A neutral Sc-on-Bi antisite in Rb2Sc2Bi2Se (space group I4/mmm) (35-atom cell) was studied in PBEsol (remark: doubtful: the average over energy may be far from the value at the Fermi level itself, and can even change the other way), where its density of states within about 0.4 eV of the Fermi level equals 0.413 states/eV per atom.
A neutral tin-on-indium antisite (Sn$_{In}$) in Sr-Pt-In-Sn compound Sr$_{3}$PtIn$_{3}$Sn$_{2}$ (space group P31m, No. 157) (27 atoms per supercell) was studied in PBEsol, where its density of states within about 0.4 eV of the Fermi level equals 0.363 states/eV per atom.
A neutral Ge-on-Ti antisite in Ti2CGe (space group R-3m) (28-atom cell) was studied in HSE06, where its density of states within about 0.4 eV of the Fermi level equals 0.344 states/eV per atom.
the La-In-Al compound La$_{12}$In$_{3}$Al (space group P4/mmm, No. 123) was studied in r2SCAN, where its density of states within about 0.4 eV of the Fermi level equals 1.176 states/eV per atom.
The (11-20) surface of Mg2LaAu4Zn (space group R-3m) (9.0 Å film) was studied in PBEsol, where its surface energy equals 1.0 J/m².
the magnesium cadmium mercury sulfide Mg$_{2}$Cd$_{5}$HgS$_{8}$ (space group Fmm2, No. 42) was studied in r2SCAN, where its hole mass (harmonic mean over directions) equals 0.440 m_e and its energy of mixing from MgCd3S4 and MgHg3S4 in the P-4m2 structure equals 0.651 meV/atom.
Within DD-r2SCANH, a hafnium dopant on a vanadium site (Hf$_{V}$) in cobalt vanadium oxide CoVO$_{4}$ (space group C2/m, No. 12) (substitution level 1/6) is found to have a calculated widest gap near the Fermi level of 1.900 eV, a calculated gap between filled and empty levels of 1.900 eV, a net spin moment of the cell of 1 μB and a largest spin moment on one atom of 0.854 μB.
Within r2SCANh, the (010) surface of CdPbAsP (space group Cc) (8.6 Å film) is found to have an electron affinity of 4.3 eV.
Within r2SCAN, a copper dopant on a silver site (Cu$_{Ag}$) (site 1 of 3) in Pd-Ag compound Pd$_{2}$Ag$_{5}$ (space group C2/m, No. 12) (substitution level 1/20) is found to have a substitution energy of 0.3 eV.
A neutral aluminum-on-platinum antisite (Al$_{Pt}$) in Co-Pt-Ni-Al compound Co$_{2}$PtNiAl$_{4}$ (space group R-3m, No. 166) (32 atoms per supercell) was studied in TM (remark: doubtful), where its net spin moment of the cell equals 8.247 μB.
plutonium ditelluride(001) surface (space group P4/nmm, No. 129) (d$_{slab}$ = 8.7 Å) was studied in BEEF-vdW, where its work function equals 4.9 eV.
Within r2SCAN, a neutral Rh vacancy in LaRhAl4Si2 (space group P4/mmm) (32-atom cell, from the pure elements) is found to have a formation energy of 4.7 eV.
Within PET-MAD-S 1.6 (machine-learned potential), the copper indium antimonide Cu$_{2}$In$_{2}$Sb (space group C2/m, No. 12) is found to have a bulk modulus of 64 GPa.
Within r2SCAN+rVV10, an antimony dopant on a molybdenum site (Sb$_{Mo}$) in molybdenum rhenium tin sulfide Mo$_{2}$ReSnS$_{8}$ (space group Cm, No. 8) (substitution level 1/4) is found to have a lattice constant a of 6.849 Å, a lattice constant b of 24.12 Å, a lattice constant c of 3.304 Å, a mean distance from the doped site to its 6 nearest neighbours of 2.583 Å and a change in volume per atom of 4.238 %.
Within r2SCAN+D3(BJ), a 2D sheet of BiSbS$_{3}$ (space group C2/m, No. 12) (2-layer) is found to have an ionization potential of 6.1 eV.
Within r2SCAN+rVV10, a neutral Si vacancy in Fe6CoSi (space group P4/mmm) (32-atom cell, from the pure elements) (remark: doubtful: it includes the strain energy of another functional's geometry) is found to have a formation energy of 2.9 eV.
Within r2SCAN, BaSrAu$_{2}$AsP (space group C222$_{1}$, No. 20) is found to have a mean distance from As to its 3 nearest neighbours of 2.579 Å.
Within PET-MAD-S 1.6 (machine-learned potential), the (100) surface of Zr-Ti-Zn-Ga compound ZrTiZnGa (space group I-4m2, No. 119) (d$_{slab}$ = 4.1 Å) is found to have a surface energy of 1.7 J/m².
An iodine dopant on a selenium site (I$_{Se}$) (site 6 of 6) in HfTiSSe$_{3}$ (space group P3m1, No. 156) (substitution level 1/18) was studied in rVV10, where its density of states within about 0.4 eV of the Fermi level equals 0.407 states/eV per atom.
Within SOGGA11, the neutral silicon self-interstitial (Si$_{i}$) in SnGe$_{11}$Si$_{2}$ (space group Cm, No. 8) (42-atom supercell, referenced to the pure elements) (remark: doubtful: it includes the strain energy of another functional's geometry) is found to have a formation energy of 2.7 eV.
η2-AlCu (space group C2/m, No. 12) was studied in HSE06, where its density of states within about 0.4 eV of the Fermi level equals 0.174 states/eV per atom.
A phosphorus dopant on an antimony site (P$_{Sb}$) in sodium gold antimonide Na$_{2}$AuSb (space group Cmcm, No. 63) (substitution level 1/8) was studied in r2SCAN, where its lattice constant a equals 9.175 Å, its lattice constant b equals 7.468 Å, its lattice constant c equals 5.854 Å, its mean distance from the doped site to its 2 nearest neighbours equals 2.400 Å and its change in volume per atom equals -2.039 %.
the Ta-V-Mo compound Ta$_{5}$V$_{4}$Mo (space group Cm, No. 8) was studied in TM (remark: doubtful: it includes the strain energy of another functional's geometry), where its formation energy equals 0.0 eV per atom.
Within r2SCAN, a cobalt dopant on a ruthenium site (Co$_{Ru}$) in ruthenium nickel boride Ru$_{2}$NiB$_{2}$ (space group P4/mbm, No. 127) (substitution level 1/16) is found to have a substitution energy of 0.4 eV.
A zinc dopant on a molybdenum site (Zn$_{Mo}$) (site 1 of 2) in molybdenum mononitride (space group P6$_{3}$/mmc, No. 194) (25% Zn substitution) was studied in r2SCAN, where its density of states within about 0.4 eV of the Fermi level equals 0.252 states/eV per atom.
A neutral tellurium-on-cadmium antisite (Te$_{Cd}$) (site 2 of 6) in Cd$_{6}$S$_{2}$SeTe$_{3}$ (space group P3m1, No. 156) (36-atom supercell, referenced to the pure elements) was studied in LDA (remark: doubtful: it includes the strain energy of another functional's geometry), where its formation energy equals 2.3 eV.
Within r2SCAN, a neutral palladium vacancy (V$_{Pd}$) (next to 2 Au, 8 Pd and 2 Zn) in Pd-Au-Zn compound Pd$_{6}$AuZn (space group P4/mmm, No. 123) (32 atoms per supercell) is found to have a density of states within about 0.4 eV of the Fermi level of 0.871 states/eV per atom.
Within SevenNet-0 (machine-learned potential), the Ni-Ag-Cu compound NiAgCu$_{5}$ (space group I4mm, No. 107) is found to have an elastic constant C44 of 54.86 GPa, a Poisson's ratio (Hill average) of 0.374, a longitudinal speed of sound in a polycrystal of 4.506 km/s, a transverse speed of sound in a polycrystal of 2.019 km/s and an elastic Debye temperature of 291.8 K.
Within r2SCAN+rVV10, the zirconium tantalum molybdenum sulfide ZrTa$_{2}$MoS$_{8}$ (space group Pmm2, No. 25) is found to have a spin polarisation near the Fermi level of 17.19 % and a largest spin moment on one atom of 0.337 μB.
Within PET-OMat-S (machine-learned potential), Cd$_{2}$Zn$_{4}$S$_{2}$Te$_{3}$Se (space group C2, No. 5) is found to have a bulk modulus of 53 GPa.
Within HSE06, a neutral selenium-on-tin antisite (Se$_{Sn}$) in calcium tin selenide Ca$_{2}$SnSe$_{4}$ (space group Cmmm, No. 65) (28 atoms per supercell) is found to have a calculated widest gap near the Fermi level of 1.612 eV and a calculated gap between filled and empty levels of 1.612 eV.
Within HSE06, a calcium dopant on an yttrium site (Ca$_{Y}$) (12-fold site) in yttrium copper silicide Y$_{3}$Cu$_{4}$Si$_{4}$ (space group C2/m, No. 12) (substitution level 1/9) is found to have a density of states within about 0.4 eV of the Fermi level of 0.209 states/eV per atom.